Relaxed structures from a DFT study of C on P's site next to a vacancy of P in InP (F-43m)

They can include metastable forms and reference structures, such as a clean host or a free molecule. Learned potentials proposed many of the starting structures, and made any amorphous part.

A periodic cell (CIn128P126), relaxed in DD-r2SCAN (10.3% exact exchange):
255
Lattice="-11.784 11.784 11.784 11.784 -11.784 11.784 11.784 11.784 -11.784" pbc="T T T"
P 13.264 7.37 -7.36
P 10.311 10.303 -7.369
In 11.793 5.895 -5.882
In 8.803 8.824 -5.937
In 11.78 11.781 -5.891
In 8.816 14.699 -5.9
P 7.36 4.426 -4.427
P 13.258 4.411 -4.405
P 10.295 7.371 -4.438
P 7.347 10.287 -4.444
P 10.309 13.255 -4.416
P 7.358 16.188 -4.425
In 8.835 5.896 -2.95
In 5.85 8.822 -2.985
In 11.773 8.843 -2.957
In 8.821 11.77 -2.968
In 5.877 14.681 -2.99
In 11.782 2.935 -2.932
In 5.894 2.956 -2.943
In 17.684 2.953 -2.942
In 14.731 5.893 -2.939
P 7.365 1.474 -1.47
P 19.156 1.473 -1.475
P 4.418 4.427 -1.473
P 10.308 4.418 -1.472
P 16.203 4.416 -1.466
P 7.349 7.373 -1.492
P 13.248 7.369 -1.477
P 4.41 10.302 -1.484
P 10.31 10.323 -1.479
P 7.358 13.245 -1.487
P 4.426 16.177 -1.498
P 1.481 19.145 -1.476
P 13.25 1.448 -1.447
In 0.015 0.019 -0.005
In 5.893 0.001 0.007
In 11.777 -0.035 0.035
In 17.706 0.009 0.024
In 8.843 2.938 0.005
In 14.73 2.941 0.007
In 2.949 2.953 0
In 0.003 5.899 -0.003
In 5.895 5.896 -0.002
In 11.782 5.892 0.001
In 2.936 8.837 -0.005
In 8.831 8.841 -0.014
In 5.884 11.774 -0.01
In 2.946 14.715 -0.019
In 8.822 14.727 -0.009
In 0.003 17.682 0.006
In 5.885 17.665 -0.01
P 1.479 -1.466 1.472
P 7.362 -1.473 1.484
P 4.419 1.476 1.476
P 10.314 1.459 1.489
P 16.199 1.461 1.476
P 22.082 1.456 1.477
P 1.465 4.416 1.476
P 7.369 4.417 1.474
P 13.254 4.415 1.476
P 19.151 4.413 1.476
P -1.476 7.365 1.474
P 4.415 7.366 1.473
P 10.305 7.368 1.467
P 1.463 10.318 1.47
P 7.364 10.312 1.47
P 4.418 13.251 1.468
P 1.482 16.196 1.464
P 7.357 16.2 1.471
P -1.476 19.15 1.473
P 13.229 -1.549 1.559
In 20.598 -0.036 2.941
In -0.008 2.936 2.948
In 17.675 2.936 2.947
In -2.944 5.888 2.949
In 2.945 5.887 2.946
In 8.845 5.887 2.947
In 14.73 5.89 2.947
In -0.006 8.843 2.945
In 5.894 8.835 2.944
In 11.782 8.838 2.943
In 2.947 11.779 2.943
In 8.835 11.787 2.947
In 0.008 14.728 2.942
In 5.888 14.725 2.945
In 2.947 17.675 2.945
In 0.004 20.618 2.939
In 5.888 -2.942 2.963
In 14.768 -0.053 2.952
In 2.949 0.003 2.954
In 8.865 -0.04 2.967
In 5.903 2.937 2.951
In 11.799 2.929 2.959
In -2.932 17.661 2.969
P 16.187 -1.703 4.271
P 7.366 -4.413 4.428
P 4.425 -1.45 4.444
P 10.359 -1.526 4.409
P 13.27 1.432 4.41
P 19.118 1.427 4.413
P 1.475 1.477 4.43
P 7.38 1.461 4.426
P -1.482 4.404 4.428
P 4.423 4.415 4.421
P 10.314 4.409 4.425
P 16.2 4.411 4.418
P 1.468 7.364 4.419
P 7.37 7.364 4.419
P 13.253 7.364 4.422
P -1.484 10.322 4.415
P 4.425 10.312 4.42
P 10.313 10.314 4.418
P 1.477 13.253 4.42
P 7.38 13.275 4.423
P -1.451 16.196 4.43
P 4.421 16.204 4.421
C 13.204 -4.414 4.466
In 14.552 -3.14 5.695
In 11.902 -5.704 5.775
In 17.622 -0.147 5.784
In 5.891 -5.885 5.896
In 17.664 -5.87 5.899
In 2.947 -2.934 5.902
In 8.841 -2.927 5.9
In 5.887 0.039 5.931
In 11.781 -0.026 5.9
In 8.832 2.947 5.908
In 14.729 2.919 5.882
In 2.95 2.951 5.906
In 0.002 5.883 5.896
In 5.895 5.893 5.892
In 11.781 5.887 5.901
In 17.673 5.887 5.889
In -2.951 8.843 5.889
In 2.948 8.836 5.888
In 8.846 8.836 5.893
In -0.006 11.786 5.89
In 5.905 11.79 5.886
In -2.946 14.736 5.893
In 2.944 14.734 5.891
P 13.235 -7.309 7.322
P 10.332 -4.408 7.341
P 16.143 -4.406 7.312
P 13.279 -1.535 7.297
P 16.21 1.399 7.298
P 7.368 -7.359 7.365
P 4.417 -4.415 7.373
P 1.478 -1.454 7.38
P 7.36 -1.459 7.377
P 4.432 1.537 7.427
P 10.313 1.47 7.365
P 1.485 4.429 7.387
P 7.359 4.432 7.384
P 13.262 4.405 7.359
P -7.36 7.364 7.367
P -1.482 7.356 7.364
P 4.42 7.367 7.367
P 10.303 7.361 7.381
P -4.422 10.317 7.364
P 1.47 10.306 7.367
P 7.375 10.317 7.363
P -7.362 13.265 7.366
P -1.476 13.255 7.37
P 4.428 13.262 7.363
In 11.791 -8.801 8.808
In 8.861 -5.885 8.818
In 14.731 -5.892 8.822
In 5.892 -2.94 8.845
In 11.786 -2.929 8.821
In 8.829 0.02 8.849
In 14.721 -0.046 8.787
In 0.002 2.948 8.844
In 11.783 2.942 8.841
In -2.96 5.883 8.841
In 14.733 5.882 8.833
In -5.887 8.838 8.844
In -0.02 8.839 8.829
In 5.926 8.816 8.826
In 11.798 8.836 8.83
In -8.838 11.791 8.839
In -2.948 11.782 8.844
In 2.936 11.805 8.82
In 8.853 11.792 8.833
In 2.948 0.031 8.858
In 5.878 3.048 8.94
In 2.984 5.881 8.863
In 8.82 5.898 8.872
P 13.258 -10.285 10.295
P 10.314 -7.36 10.309
P 7.376 -4.42 10.303
P 13.253 -4.416 10.301
P 4.417 -1.464 10.317
P 10.309 -1.463 10.308
P 13.265 1.449 10.284
P 1.494 1.523 10.346
P 7.354 1.499 10.329
P -1.475 4.421 10.316
P 10.313 4.424 10.318
P 1.456 7.333 10.318
P -4.41 7.367 10.325
P -7.363 10.316 10.311
P -1.478 10.3 10.323
P 4.459 10.331 10.288
P 10.341 10.327 10.297
P 7.348 7.376 10.358
P 4.474 4.595 10.481
In 2.777 9.032 11.605
In 8.847 -8.837 11.784
In 5.901 -5.891 11.782
In 2.942 -2.943 11.782
In 8.84 -2.941 11.781
In 0.007 0.016 11.781
In 5.887 0.011 11.792
In 11.773 0.016 11.781
In 2.979 3.017 11.818
In 8.802 2.997 11.797
In -0.048 5.896 11.831
In -8.835 8.84 11.784
In -2.934 8.83 11.823
In 8.866 8.863 11.759
In 5.794 6.25 12.103
P 7.344 10.258 13.248
P 4.419 -4.419 13.253
P 1.47 -1.467 13.256
P 7.365 -1.466 13.257
P -1.478 1.481 13.253
P 4.412 1.486 13.265
P 10.293 1.501 13.252
P 1.477 4.477 13.304
P 7.321 4.495 13.261
P -7.362 7.366 13.258
P -1.455 7.382 13.32
In 5.794 8.544 14.415
In 5.892 -2.943 14.726
In 2.938 0.009 14.734
In 8.825 0.023 14.728
In -0.03 2.958 14.742
In 5.87 2.993 14.713
In -2.952 5.882 14.737
In 0.141 8.616 14.937
In 2.523 5.866 15.163
P 7.321 7.353 16.145
P 7.362 -4.42 16.202
P 4.419 -1.468 16.199
P 1.47 1.49 16.203
P 7.344 1.507 16.195
P -1.436 4.476 16.226
P 4.379 4.468 16.197
In 2.951 -2.946 17.674
In 0.003 0.007 17.673
In 5.891 0.011 17.668
In -2.918 2.981 17.671
In 2.936 2.958 17.7
P 1.48 -1.468 19.142
P -1.467 1.486 19.143

A periodic cell (CIn128P126, charge +2), relaxed in r2SCAN:
255
Lattice="-11.8135 11.8135 11.8135 11.8135 -11.8135 11.8135 11.8135 11.8135 -11.8135" pbc="T T T"
In 11.842 8.875 -8.846
In 8.9 11.857 -8.846
P 13.297 7.381 -7.375
P 10.337 10.335 -7.379
In 11.825 5.902 -5.898
In 8.898 8.864 -5.861
In 8.848 14.758 -5.9
In 5.857 5.906 -5.844
P 7.378 4.431 -4.425
P 13.289 4.42 -4.417
P 10.35 7.369 -4.409
P 16.242 7.383 -4.426
P 7.371 10.328 -4.43
P 10.333 13.289 -4.424
P 7.376 16.239 -4.428
In 17.725 2.969 -2.955
In 14.765 5.91 -2.952
In 5.869 8.855 -2.968
In 5.901 14.763 -2.95
In 2.959 17.717 -2.958
In 11.806 2.945 -2.942
In 5.905 2.954 -2.939
In 8.851 5.905 -2.938
In 11.82 8.866 -2.938
In 8.853 11.813 -2.949
P 7.384 1.473 -1.47
P 13.281 1.454 -1.452
P 19.199 1.481 -1.48
P 4.427 4.43 -1.471
P 10.334 4.426 -1.47
P 16.243 4.432 -1.477
P 7.364 7.388 -1.488
P 13.29 7.381 -1.47
P 4.421 10.332 -1.475
P 10.333 10.34 -1.475
P 7.377 13.286 -1.477
P 4.428 16.241 -1.477
P 1.484 19.199 -1.481
In 0.014 0.013 -0.01
In 5.908 -0.004 0.007
In 11.782 -0.007 0.037
In 17.707 0.059 0.013
In 8.857 2.95 0.005
In 2.952 2.952 0.003
In 14.752 2.972 -0.008
In -0.001 5.912 0
In 5.905 5.906 0.002
In 11.808 5.909 0.003
In 2.946 8.851 -0.001
In 8.848 8.861 -0.006
In 14.765 8.858 0.006
In 0.008 11.804 -0.004
In 5.9 11.809 -0.002
In 11.809 11.814 0.005
In 2.956 14.75 -0.013
In 8.845 14.767 0.001
In 0.028 17.707 -0.012
In 5.904 17.719 0.001
P 1.481 -1.468 1.471
P 7.381 -1.481 1.485
P 4.43 1.475 1.476
P 10.328 1.476 1.499
P 16.236 1.505 1.484
P 1.475 4.433 1.475
P 7.383 4.428 1.478
P 13.284 4.433 1.481
P 4.43 7.384 1.477
P 10.329 7.387 1.471
P 1.477 10.333 1.48
P 7.382 10.341 1.476
P 13.284 10.335 1.477
P -1.464 13.277 1.493
P 4.43 13.288 1.476
P 1.485 16.233 1.473
P 7.377 16.244 1.479
P -1.436 19.196 1.479
P 13.244 -1.528 1.585
In 14.778 0.022 2.942
In 2.955 5.906 2.949
In 8.864 5.903 2.947
In -0.011 8.865 2.949
In 5.906 8.862 2.947
In 2.951 11.816 2.948
In 2.959 0.002 2.955
In 8.886 -0.046 2.968
In 5.919 2.937 2.95
In 0.005 2.963 2.957
In 11.82 2.951 2.963
In 17.727 2.972 2.968
In -2.955 5.91 2.955
In 14.769 5.91 2.951
In 11.806 8.857 2.951
In 8.855 11.817 2.955
In 0.01 14.769 2.957
In 5.904 14.766 2.954
In -2.898 17.738 2.951
In 2.957 17.719 2.951
In 18.02 -2.63 3.288
P 7.386 -4.429 4.437
P 4.426 -1.481 4.429
P 10.382 -1.53 4.424
P 1.472 1.475 4.429
P 7.399 1.455 4.426
P 13.284 1.459 4.435
P 19.172 1.454 4.439
P -1.49 4.42 4.431
P 4.433 4.42 4.421
P 10.336 4.428 4.431
P 16.238 4.433 4.436
P 1.468 7.381 4.423
P 7.387 7.385 4.422
P 13.294 7.388 4.426
P -1.488 10.343 4.43
P 4.435 10.346 4.425
P 10.339 10.344 4.427
P 1.478 13.288 4.434
P 7.4 13.311 4.433
P -1.474 16.24 4.438
P 4.431 16.246 4.431
C 13.22 -4.426 4.5
P 16.134 -1.528 4.476
P -4.412 19.152 4.468
In 11.904 -5.728 5.815
In 14.545 -3.181 5.783
In 5.906 -5.901 5.907
In 2.957 -2.949 5.917
In 8.861 -2.943 5.912
In 0.004 0.006 5.917
In 5.91 -0.01 5.898
In 11.804 -0.028 5.916
In 17.682 -0.007 5.938
In 8.866 2.939 5.898
In 2.949 2.955 5.896
In 14.757 2.951 5.9
In -5.91 5.909 5.912
In -0.009 5.902 5.895
In 5.918 5.893 5.878
In 11.825 5.901 5.894
In -2.969 8.866 5.899
In 2.939 8.875 5.878
In 8.861 8.865 5.892
In -5.912 11.815 5.91
In -0.011 11.82 5.902
In 5.916 11.826 5.892
In -2.962 14.768 5.913
In 2.95 14.777 5.901
P 13.266 -7.331 7.344
P 13.296 -1.53 7.338
P 4.427 7.383 7.342
P 7.387 -7.377 7.381
P 10.348 -4.417 7.371
P 16.177 -4.413 7.363
P 1.476 -1.471 7.394
P 7.377 -1.475 7.388
P 4.413 1.463 7.37
P 10.337 1.471 7.382
P 16.221 1.476 7.391
P 1.468 4.426 7.38
P 7.383 4.426 7.379
P 13.289 4.428 7.383
P -7.378 7.387 7.391
P -1.498 7.369 7.369
P 10.355 7.399 7.365
P -4.432 10.34 7.387
P 1.471 10.336 7.382
P 7.389 10.345 7.378
P -7.381 13.295 7.389
P -1.483 13.29 7.387
P 4.443 13.304 7.373
In 11.816 -8.829 8.834
In 8.876 -5.903 8.844
In 14.752 -0.046 8.833
In 5.912 2.91 8.819
In 2.955 5.924 8.804
In 8.91 5.893 8.809
In -0.046 8.864 8.822
In 5.893 8.853 8.796
In 2.938 11.857 8.82
In 14.756 -5.921 8.866
In 5.906 -2.957 8.862
In 11.807 -2.943 8.859
In 2.948 0.005 8.879
In 8.863 -0.006 8.857
In 11.821 2.939 8.854
In -0.007 2.955 8.868
In -2.969 5.904 8.869
In -5.901 8.861 8.872
In 11.828 8.865 8.859
In -8.862 11.817 8.865
In -2.958 11.813 8.866
In 8.865 11.824 8.855
P 13.287 -10.316 10.32
P 10.339 -7.377 10.333
P 7.391 -4.432 10.328
P 13.283 -4.429 10.334
P 4.426 -1.479 10.339
P 10.332 -1.475 10.343
P 7.38 1.477 10.34
P 13.294 1.456 10.321
P -1.482 4.431 10.342
P 4.384 4.405 10.312
P 10.34 4.426 10.337
P 1.438 7.338 10.318
P 7.419 7.428 10.301
P -7.383 10.341 10.338
P -1.478 10.328 10.348
P 10.342 10.345 10.331
P 4.463 10.36 10.313
P 1.477 1.5 10.359
P -4.419 7.388 10.356
In 6.235 5.584 11.484
In 2.618 9.183 11.513
In 8.861 -8.845 11.808
In 5.911 -5.902 11.809
In 8.858 -2.957 11.813
In 5.909 -0.016 11.811
In 8.901 2.91 11.808
In -8.854 8.862 11.814
In 8.924 8.853 11.826
In 2.944 2.945 11.877
In -0.064 5.906 11.862
In -2.94 8.855 11.85
P 10.347 -10.323 13.277
P 7.383 -7.381 13.291
P 4.432 -4.431 13.288
P 10.332 -4.431 13.292
P 7.381 -1.479 13.294
P -1.482 1.482 13.287
P 4.422 1.452 13.298
P 7.408 4.405 13.336
P 1.484 4.484 13.33
P -7.385 7.383 13.29
P 7.407 10.36 13.257
P -1.457 7.401 13.356
In 5.901 -2.955 14.768
In 2.932 -0.014 14.788
In 8.841 0.005 14.772
In 5.843 2.945 14.775
In -0.036 2.955 14.781
In -2.959 5.893 14.777
In -5.907 8.851 14.773
In 0.123 8.632 14.988
In 2.464 5.834 15.256
P 7.377 -4.432 16.243
P 4.429 -1.478 16.249
P 1.474 1.492 16.246
P 7.361 1.5 16.243
P 4.39 4.484 16.236
P -1.438 4.483 16.267
In 2.955 -2.956 17.727
In -0.001 0.006 17.721
In -2.928 2.985 17.717
In 2.939 2.955 17.755
P 1.479 -1.47 19.195
P -1.475 1.485 19.195

A periodic cell (CIn128P126), relaxed in r2SCAN:
255
Lattice="-11.8135 11.8135 11.8135 11.8135 -11.8135 11.8135 11.8135 11.8135 -11.8135" pbc="T T T"
P 13.297 7.388 -7.379
P 10.336 10.329 -7.388
In 8.824 8.846 -5.952
In 11.822 5.909 -5.897
In 11.809 11.81 -5.906
In 8.838 14.736 -5.914
P 10.32 7.389 -4.45
P 7.365 10.314 -4.454
P 7.378 4.438 -4.438
P 13.291 4.423 -4.416
P 10.335 13.288 -4.427
P 7.377 16.229 -4.436
In 5.909 2.963 -2.95
In 8.857 5.911 -2.958
In 5.864 8.845 -2.992
In 11.802 8.865 -2.964
In 8.843 11.8 -2.974
In 5.892 14.719 -2.997
In 2.956 17.71 -2.959
In 11.811 2.942 -2.94
In 17.728 2.96 -2.95
In 14.767 5.908 -2.946
P 7.383 1.477 -1.474
P 13.284 1.452 -1.451
P 19.204 1.477 -1.479
P 4.429 4.438 -1.477
P 10.333 4.429 -1.475
P 16.244 4.427 -1.47
P 7.367 7.391 -1.496
P 13.281 7.387 -1.481
P 4.421 10.329 -1.487
P 10.336 10.348 -1.482
P 7.376 13.279 -1.49
P 4.437 16.218 -1.501
P 1.485 19.193 -1.479
In 0.014 0.018 -0.006
In 5.908 0.001 0.006
In 17.75 0.009 0.024
In 8.867 2.945 0.005
In 14.767 2.948 0.007
In 2.956 2.96 0
In 0.003 5.914 -0.003
In 5.91 5.91 -0.002
In 11.812 5.907 0.001
In 2.943 8.859 -0.005
In 8.853 8.863 -0.013
In 5.899 11.804 -0.01
In 2.953 14.752 -0.019
In 8.845 14.764 -0.008
In 0.003 17.727 0.007
In 5.9 17.71 -0.01
P 1.482 -1.47 1.476
P 7.381 -1.477 1.488
P 4.43 1.48 1.48
P 10.342 1.462 1.492
P 16.24 1.465 1.48
P 22.137 1.459 1.481
P 1.469 4.426 1.479
P 7.388 4.427 1.477
P 13.287 4.426 1.48
P 19.198 4.425 1.48
P -1.48 7.384 1.478
P 4.426 7.384 1.476
P 10.331 7.386 1.471
P 1.467 10.344 1.474
P 7.382 10.339 1.474
P 4.429 13.285 1.472
P 1.485 16.237 1.468
P 7.376 16.241 1.475
P 13.265 -1.555 1.563
In 20.649 -0.035 2.949
In 0.007 14.766 2.95
In 0.003 20.67 2.947
In 5.903 -2.949 2.971
In 14.803 -0.052 2.96
In 2.956 0.003 2.962
In 8.888 -0.04 2.974
In -0.009 2.943 2.956
In 5.918 2.945 2.958
In 11.828 2.936 2.966
In 17.719 2.944 2.954
In -2.951 5.903 2.957
In 2.953 5.901 2.953
In 8.867 5.901 2.954
In 14.767 5.905 2.955
In -0.006 8.866 2.952
In 5.909 8.857 2.952
In 11.812 8.86 2.95
In 2.954 11.809 2.95
In 8.858 11.817 2.954
In 5.903 14.763 2.952
In -2.942 17.706 2.976
In 2.954 17.719 2.952
P 16.226 -1.703 4.286
P 7.384 -4.425 4.439
P 10.386 -1.529 4.42
P 13.303 1.436 4.422
P 19.166 1.432 4.425
P 1.478 1.48 4.44
P 7.399 1.465 4.436
P -1.486 4.416 4.439
P 4.434 4.426 4.432
P 10.34 4.42 4.435
P 16.24 4.422 4.429
P -4.432 7.382 4.43
P 1.472 7.382 4.43
P 7.389 7.382 4.43
P 13.287 7.383 4.433
P -1.488 10.348 4.426
P 4.436 10.338 4.431
P 10.339 10.34 4.429
P 1.48 13.286 4.431
P 7.399 13.309 4.434
P -1.457 16.237 4.44
P 4.431 16.244 4.433
C 13.237 -4.423 4.479
P 4.436 -1.455 4.454
In 14.589 -3.146 5.711
In 11.934 -5.719 5.788
In 17.667 -0.145 5.801
In 5.906 -5.899 5.91
In 17.708 -5.885 5.914
In 2.954 -2.941 5.917
In 8.864 -2.935 5.915
In 5.902 0.038 5.945
In 11.81 -0.025 5.915
In 14.765 2.927 5.897
In 2.957 2.958 5.92
In 8.855 2.954 5.922
In 0.002 5.899 5.911
In 5.909 5.908 5.906
In 11.81 5.902 5.915
In 17.717 5.902 5.905
In -2.958 8.865 5.905
In 2.955 8.858 5.903
In 8.868 8.858 5.907
In -0.006 11.816 5.905
In 5.919 11.82 5.901
In -2.954 14.773 5.907
In 2.951 14.771 5.907
P 13.268 -7.327 7.34
P 16.183 -4.416 7.331
P 13.312 -1.538 7.316
P 16.25 1.403 7.317
P 7.386 -7.377 7.383
P 4.428 -4.426 7.391
P 10.359 -4.42 7.359
P 1.481 -1.458 7.398
P 7.378 -1.463 7.395
P 4.443 1.539 7.444
P 10.339 1.474 7.384
P 1.488 4.44 7.404
P 7.377 4.442 7.402
P 13.295 4.417 7.378
P -7.379 7.383 7.386
P -1.484 7.375 7.384
P 4.431 7.385 7.385
P 10.329 7.38 7.399
P -4.433 10.343 7.382
P 1.474 10.332 7.385
P 7.394 10.344 7.381
P -7.381 13.299 7.384
P -1.48 13.288 7.388
P 4.439 13.295 7.382
In 11.821 -8.824 8.83
In 8.884 -5.9 8.839
In 14.769 -5.906 8.844
In 11.816 -2.937 8.843
In 14.758 -0.045 8.81
In 5.941 8.839 8.847
In 2.943 11.832 8.844
In 5.907 -2.948 8.867
In 2.955 0.031 8.88
In 8.851 0.019 8.87
In 11.812 2.95 8.863
In 0.001 2.955 8.866
In -2.967 5.898 8.863
In 2.99 5.895 8.884
In 8.841 5.913 8.893
In -5.902 8.861 8.866
In -0.017 8.862 8.854
In 11.827 8.858 8.853
In -8.86 11.82 8.861
In -2.955 11.812 8.866
In 8.875 11.822 8.856
In 5.894 3.054 8.96
P 13.291 -10.311 10.321
P 10.34 -7.378 10.334
P 7.395 -4.431 10.328
P 13.286 -4.427 10.327
P 4.428 -1.468 10.343
P 10.335 -1.467 10.334
P 13.298 1.453 10.311
P -1.478 4.433 10.342
P 10.338 4.435 10.344
P 1.463 7.351 10.346
P -7.381 10.342 10.337
P -1.482 10.326 10.349
P 4.471 10.356 10.315
P 10.366 10.353 10.323
P 1.497 1.526 10.371
P 7.373 1.502 10.355
P -4.421 7.386 10.351
P 7.366 7.394 10.383
P 4.484 4.603 10.503
In 2.801 9.041 11.647
In 8.869 -8.859 11.813
In 5.916 -5.906 11.812
In 2.949 -2.951 11.811
In 8.862 -2.949 11.811
In 0.007 0.015 11.81
In 5.901 0.011 11.822
In 11.802 0.016 11.811
In 2.985 3.023 11.847
In 8.823 3.004 11.826
In -8.858 8.862 11.814
In 8.886 8.885 11.789
In -0.004 11.776 11.848
In -0.047 5.911 11.86
In -2.941 8.852 11.852
In 5.803 6.263 12.127
P 4.43 -4.43 13.286
P 1.474 -1.471 13.289
P 7.383 -1.47 13.29
P -1.481 1.485 13.286
P 4.423 1.49 13.299
P 10.318 1.505 13.285
P 1.482 4.488 13.337
P 7.338 4.507 13.292
P -7.381 7.384 13.291
P 10.333 7.384 13.291
P 7.361 10.284 13.283
P -1.457 7.4 13.354
In 5.801 8.568 14.452
In 5.884 3 14.75
In 5.907 -2.951 14.763
In 2.945 0.009 14.771
In 8.847 0.023 14.765
In -0.029 2.966 14.779
In -2.959 5.897 14.774
In 0.142 8.64 14.974
In 2.534 5.886 15.198
P 4.43 -1.472 16.239
P 1.474 1.493 16.243
P 7.362 1.511 16.235
P 4.39 4.48 16.237
P 7.337 7.374 16.185
P -1.439 4.488 16.267
In 2.959 -2.953 17.718
In 0.003 0.007 17.717
In 5.906 0.011 17.713
In -2.926 2.988 17.715
In 2.943 2.966 17.743
P 1.484 -1.472 19.191
P -1.47 1.489 19.191
